the reaction Cu(iPr-amd)* → Cu* + iPr-amd* on Al-terminated θ-CuAl2(001) precovered with 16.4 H per nm², 1.83 nm² cell, iPr-amd: N,N'-diisopropylacetamidinate
functional: harmonic transition-state theory on rev-vdW-DF2
remark: this method missed its lab check on clean surfaces' barriers; the surface itself rearranges; the layer rearranges into a higher form than its reference, and a lower one may exist; may include a further rebuilding of the surface; the barrier may be far too high, as the top wasn't joined to the reactant; any barrier to entering the layer is left out; no saddle, as the path falls straight to the products; may be too fast, as any rise to the separated fragments isn't counted
common logarithm of the reaction probability per surface collision from the gas phase at 300 °C, layer blocking not included: 0.0

OH-terminated amorphous HfO2 (6.7 OH nm⁻²), surface Hf atom (bonded to 6 O, and to N of the adsorbate; 3.2 Å below the adsorbate-free surface's top heavy atom) beside intact adsorbed SiH3(NMe2), at a coverage of 0.84/nm²
functional: r²SCAN ΔSCF on r²SCAN+rVV10 geometries
remark: its lab check passed, but had no case like this; one small patch, and a learned potential made the glass; its calibration, in a metal, may not carry over; less sure for a transition metal in a compound
Hf 4f7/2 BE (vs. E_vac of the adsorbate-free surface, one-point calibration to experiment): 20.77 eV

ordered Hf0.5Zr0.5O2 in Pc, N–Y defect pair (N(O)–Y(Zr)), polar orthorhombic phase, Hf and Zr in alternate (001) planes, charge +1, spin 1/2, on the O site with 2 Hf and 1 Zr at a mean 2.11 Å, about C1 symmetry, nucleus: Hf with 6 O at 2.01 to 2.20 Å and 1 N at 2.16 Å, 2.16 Å from the atom with the most spin
functional: DD-PBE0 on HSE06 geometries
Voronoi spin population of the atom: -0.011 electrons

amorphous In-Ga mixed oxide with a molar In-to-Ga ratio of 1:1, O atom (bonded to 3 Ga; 2.92 Å from the defect) at an O vacancy holding one H (charge -1; as H on metal; the missing O was bonded to 1 In and 2 Ga; nearest metals Ga at 1.7 Å, In at 2.0 Å, Ga at 3.0 Å, Ga at 3.5 Å and Ga at 3.5 Å)
functional: r2SCAN meta-GGA
remark: such values missed their lab check; a learned potential made the glass; it may ionize in a larger cell; metals trap two of the electrons, and in HSE06 such forms are almost never as stable as charge +1; includes a lasting rearrangement of the glass
electric quadrupole coupling constant C_Q of the O-17 nucleus: 3.95 MHz
quadrupolar asymmetry parameter ηQ: 0.67

diamond-cubic Ge, Fe in an interstitial position, at the measured lattice, charge +1, spin 3/2, about C3v symmetry, nucleus: Ge with 4 Ge at 2.43 to 2.49 Å and 1 Fe at 2.57 Å, 2.57 Å from the atom with the most spin
functional: r²SCAN on HSE06 geometries
Voronoi spin population of the atom: 0.000 electrons

4H-SiC, F–Ti defect pair (F(C)–Ti(Si)), 4H polytype, charge 0, spin 1/2, on the hexagonal site of Si and the quasi-cubic site of C, about Cs symmetry, nucleus: Ti with 3 C at 1.99 to 2.08 Å and 1 F at 2.02 Å, part of the defect and with the most spin
functional: DD-PBE0 on HSE06 geometries
remark: transition-metal guests' couplings missed their lab check; the orbital term is left out, and may be large
dipolar hyperfine constant T for ⁴⁷Ti (A∥ = a_iso + 2T): 9.57 MHz

pristine molybdenum (110) substrate, F atom (bonded to C, and to Mo of the surface; F-C 1.45 Å, F-surface Mo 2.34 Å; one of 2 alike) of intact adsorbed hexafluorobutadiene, at a coverage of 0.89/nm²
functional: r²SCAN ΔSCF on r²SCAN+rVV10 geometries
remark: not checked against measurements; at best metastable, as a reacted form is lower
ΔEB(F 1s) + Φ(adsorbate-free surface), relative to gaseous C4F6 F bonded to C at 1.31 Å: -4.28 eV
initial-state part of the F 1s shift (relative to F bonded to C in gaseous C4F6, F-C 1.31 Å, after adding the adsorbate-free surface's work function): -0.75 eV
final-state (screening) part of the F 1s shift (relative to F bonded to C in gaseous C4F6, F-C 1.31 Å, after adding the adsorbate-free surface's work function): -3.53 eV

cubic Nb in Im-3m, substitutional Hf atom
functional: DFT (PBEsol)
remark: a doubtful electronic state; this method missed its lab check
principal value of the isotropic elastic dipole tensor, P (positive = expansive): 3.9 eV

GaN(10-10) (initially clean) + 9.1 HBr(ads) per nm², 0.99 nm^2 surface supercell
functional: HSE06//r²SCAN+rVV10
remark: a rebuilt layer, which a real surface needn't reach
shift of the vacuum level from the unmodified surface, relative to the potential deep in the slab: 1.97 eV

amorphous InGaZnO4 network, reaction Zn-O + H2S → Zn-SH + H-O of one molecule with one Zn-O bond, search over bonds of this kind, lowest result
functional: rev-vdW-DF2 on r²SCAN+rVV10 geometries
remark: barely checked against measurements; a learned potential made the glass; probably about 0.2 eV too low, to judge by coupled cluster on molecules; the search is unsure in glasses with a metal; the molecule may have easier ways to react; the attacked bond doesn't fully break
energy of the transition state with respect to the separated reactants (free molecule and glass): 1.36 eV

C-type Y2O3, F–vacancy defect pair (F(O)–V(O)), charge 0, spin 1/2, about C1 symmetry, nucleus: O with 4 Y at 2.21 to 2.29 Å, 4.4 Å from the atom with the most spin
functional: r²SCAN on HSE06 geometries
remark: in a test radical the isotropic part was over 25% off the all-electron value
a_iso(¹⁷O): -11.6 MHz
A_dip(¹⁷O) (A∥ = A_iso + 2A_dip): -3.11 MHz

cubic Si in Fd-3m, germanium interstitial at the extrinsic Frank partial, Burgers vector 1/3⟨111⟩, line along ⟨110⟩, fault plane (111), core structure: 5/7 ring, with every atom fourfold, one defect per 15.4 Å of line
functional: r2SCAN meta-GGA
remark: this method missed its lab check; the core shifts or is rebuilt, so it depends on the defects' spacing
Eb to the dislocation (Eb > 0 attractive), EF at midgap, q_core = 0, q_bulk = +2: 2.98 eV
binding energy to the dislocation in charge state 0 (positive = attractive): 3.04 eV

cubic Pt in Fm-3m, He in an interstitial position, most stable position, He coordination: 2 Pt
functional: r2SCAN meta-GGA
remark: run without spin, though r2SCAN would give the crystal moments
minimum He-Pt distance: 1.80 Å
distance between the He atom and the closest Pt site of the perfect lattice: 1.40 Å

amorphous As2Se3, reaction As-As + H2 → As-H + H-As of one molecule with one As-As bond, at one 2.54 Å bond picked for a low transition state, with the attacked As bonded to 2 Se and 1 As, and the leaving As to 2 Se and 1 As at angles of 84° and 99° to the bond
functional: r²SCAN+rVV10
remark: barely checked against measurements; a learned potential made the glass; other bonds change too; probably about 0.2 eV too low, to judge by coupled cluster on molecules; the gap nearly closes, so one determinant may be unreliable
energy of the transition state with respect to the separated reactants (free molecule and glass): 1.86 eV
Ea (from the molecule's lowest state next to the bond): 1.89 eV

amorphous indium gallium zinc oxide with an atomic ratio of In:Ga:Zn = 1:3:6, Ga atom (bonded to 4 O and 1 H; to 4 O without the defect; 1.90 Å from the defect) at an O vacancy with one H 4.0 Å away (charge -1; as H on metal; the missing O was bonded to 2 Ga and 2 Zn; the metals nearest to the vacant site are Ga at 1.3 Å, Zn at 1.8 Å, Zn at 2.0 Å, Zn at 3.1 Å and Ga at 3.6 Å)
functional: r2SCAN meta-GGA
remark: such values missed their lab check; a learned potential made the glass; metals trap two of the electrons, and in HSE06 such forms are almost never as stable as charge +1; includes a lasting rearrangement of the glass
NQCC C_Q for Ga-71: 13.9 MHz
quadrupolar asymmetry parameter ηQ: 0.65

Al(N(CH3)2)3* → Al(N(CH3)2)2* + N(CH3)2* at the Al-terminated Ni2Al3 (10-11) surface
functional: r²SCAN+rVV10//rev-vdW-DF2
remark: this method puts whole depositions too far uphill
reaction energy at infinite separation of the adsorbed species: -0.32 eV

a shorted capacitor of tetragonal (P4mm) PbTiO3 (001) between Cu(001) electrodes, 17 cation planes thick, ending in TiO2, fcc Cu strained to fit the film, abrupt single-domain model, planes counted from the interface that the polarization points away from
functional: r²SCAN+rVV10
remark: not checked against measurements; the electrode is strained by up to 8.7%
average Bader charge of the cations in cation plane 13: 2.30 e
average Bader charge of the cations in cation plane 14: 1.43 e
average Bader charge of the cations in cation plane 15: 2.28 e
average Bader charge of the cations in cation plane 16: 1.42 e
average Bader charge of the cations in cation plane 17: 2.08 e

amorphous indium gallium zinc oxide with an atomic ratio of In:Ga:Zn = 3:1:2, O atom (bonded to 1 In and 2 Ga; 3.28 Å from the defect) at an O vacancy holding one H (charge -1; as H on metal; the missing O was bonded to 1 In and 2 Zn; nearest metals Zn at 1.8 Å, Zn at 2.0 Å, In at 2.1 Å, In at 3.3 Å and Ga at 3.4 Å)
functional: HSE06 on r²SCAN geometries
remark: such values missed their lab check; a learned potential made the glass; it may ionize in a larger cell; metals trap two of the electrons, and in HSE06 such forms are almost never as stable as charge +1
electric quadrupole coupling constant C_Q of the O-17 nucleus: 5.41 MHz

α-quartz SiO2(0001) (9.7 geminal silanols nm⁻²), band of the torsion of OH bonded to Si (one mode per cell) at the reacting site after the step O-H* + SiMe3(NMe2) → O-SiMe3* + HNMe2, supercell cross-section 1.4 nm²
functional: DFT (PBEsol)
remark: such values missed their lab check in r2SCAN+rVV10; the product may have lower forms; less sure, as it couples to atoms that were held
harmonic frequency ω: 812 1/cm

single W adatom on monolayer h-BN under 3% of biaxial tension
functional: r²SCAN+rVV10
remark: this method missed its lab check on metal adatoms; functionals disagree on its spin
energy of adsorption from the free atom (negative for stable adsorption): -0.393 eV

w-AlN, S substituting for N, charge 0, spin 1/2, about Cs symmetry, nucleus: Al with 4 N at 1.90 to 1.93 Å, 2.66 Å from the atom with the most spin, mean of 2 alike
functional: HSE06 hybrid DFT
remark: the isotropic part lacks core polarization
smallest-magnitude principal component of A(²⁷Al): 2.95 MHz
intermediate-magnitude principal component of A(²⁷Al): 3.08 MHz
largest-magnitude principal value of the ²⁷Al hyperfine tensor: 31.4 MHz

zincblende ZnS(110) surface with one H2S adsorbed per surface Zn atom and 1/3 of the molecules dissociated to SH + H, band of the wag of SH2 bonded to Zn (mixed with the rock of SH2 bonded to Zn; the higher in wavenumber of 2 such; one mode per cell) at the reacting site before the step S-H* + HfCl4 → S-HfCl3* + HCl, supercell cross-section 1.2 nm²
functional: r²SCAN+rVV10
remark: not checked against measurements
infrared band strength per cell for out-of-plane polarisation: 0.0 km/mol

monoclinic ZrO2, Ca–Ti defect pair (Ca(Zr)–Ti(Zr)), lowest-energy configuration for each charge state
functional: HSE06 hybrid DFT
remark: the pair may not be bound; the supercell may bias an open shell's anisotropy; not checked against measurements
dΔE_f/dε for (001) in-plane biaxial strain (positive in tension), q = -3, εF = 0 at the VBM: -222 meV/%
dE_f/dε (uniaxial stress ∥ [100], tensile ε > 0, q = -3, EF = E_VBM): -147 meV/%

Si2N2O/Si(001) stack, Si atom (bonded to 1 F at 1.61 Å and 3 Si at 2.36 to 2.44 Å; bonded to the added F; 1.1 Å into the Si from the interface) at a Si dangling bond (backed by three Si) with added F (charge 0; 0.3 Å into the Si from the interface) in a stack
functional: PBEsol ΔSCF on HSE06 geometries
remark: atoms' shifts narrowly missed their lab check; one small model of the interface; the frozen core made Si's shifts 12% too large in test molecules
Si 2p core-level shift relative to the same atom in the defect-free structure: 0.98 eV
Si 2p ΔBE, initial-state part (with defect minus without, same atom): 0.86 eV
ΔEB^final(Si 2p), screening term only, vs. the same atom without the defect: 0.12 eV

Ba/Nb co-substituted Pca2₁ HfO2 (Ba on 6.25% of cation sites, Nb on 12.5% of cation sites), zero pressure, single Hf26Nb4Ba2O64 SQS realization, uniform (no nucleation or domain walls) switching through the tetragonal phase
functional: DFT (PBEsol)
remark: not checked against measurements
ferroelectric switching energy barrier: 45.9 meV per formula unit
reaction energy of polarization switching, E_final − E_initial, without dopant rearrangement: -20.5 meV per formula unit
half the switched polarization along c: 53.7 μC/cm2

the gas-phase oxidative addition Pt(CH2CHCH2)2 + SiH4 → PtH(CH2CHCH2)2(SiH3)
functional: ωB97X-D3(BJ)
q(Pt) (Hirshfeld, product): 0.34 e

Co in P63/mmc, in biaxial tension in (0001), equal strains in the plane, free along its normal
functional: DFT (PBEsol)
magnetic moment per 2-atom unit cell, biaxially strained by 10%: 3.32 Bohr magnetons
magnetic moment per 2-atom unit cell, biaxially strained by 12%: 3.37 Bohr magnetons
magnetic moment per 2-atom unit cell, biaxially strained by 14%: 3.43 Bohr magnetons
magnetic moment per 2-atom unit cell, biaxially strained by 16%: 3.48 Bohr magnetons

Sn–O bond scission in Sn(OH)F2-OSn(OH)3, a molecular model of SnO2, via acidic hydrolysis with H3O⁺ in water, extra explicit H2O: 3, etchant: 1 mol/L, reaction type: hydrolysis
functional: ωB97M-V/C-PCM//B3LYP-D4
remark: this method missed its lab check; the change with temperature is unreliable; the metal has fewer neighbors than in many solids, so may react far more easily than its film; the metal may hold too few waters; ωB97M-V's barriers on metals are below measured ones; forms with a further bridge, which can be much lower, were left out
log10 of the Eyring rate constant per bond (s⁻¹) at 80 °C and 1 M etchant: 2.9
log10 of the Eyring rate constant per bond (s⁻¹) at 160 °C and 1 M etchant: 4.6

CHCHNH on Co/Si-terminated CoSi2(110)
functional: rev-vdW-DF2
remark: this method missed its lab check
reaction energy to form it from the gases CH4, NH3 and H2: 1.37 eV

Cl loss from adsorbed AlCl3 to give AlCl2* and Cl* on the Al/Ni termination of NiAl(110) after preadsorption of 3.2 CH2CHCH2/nm², cell cross-section 0.94 nm^2
functional: harmonic transition-state theory on RPBE//rev-vdW-DF2
remark: the surface itself rearranges; may be too fast, as any rise to the separated fragments isn't counted
log10(k1/s⁻¹), forward step, T = 200 °C: 7.3
log10(k1/s⁻¹), forward step, T = 300 °C: 8.2
log10(k1/s⁻¹), forward step, T = 400 °C: 8.9

interstitially incorporated O close to where an amorphous HfO2 film meets a single layer of MoS2, 0.4 Å into the monolayer MoS2 from interface 1, bonded to 3 Hf at charge +1, bonded to 3 Hf at charge -2
functional: HISS
remark: one site in one model; one charge is only metastable; the glass itself may hold the carrier; includes a wider rearrangement of the stack; the defect moves or rebonds away from this site; not converged with the cell's size; its depth differs with its charge; the same calculation in HSE06 missed its lab check
Et − EV (+1/0, ML MoS2): -0.53 eV

diffusion of subsurface B toward the Ru(10-11) surface, 1.5 B nm⁻², initial state: lowest-energy site 2.15–4.3 Å deep, final state: lowest-energy site ≤ 2.15 Å deep
functional: r²SCAN+rVV10 on rescaled rev-vdW-DF2 geometries
remark: not checked against measurements
effective barrier for the overall process, ZPE not included: 1.72 eV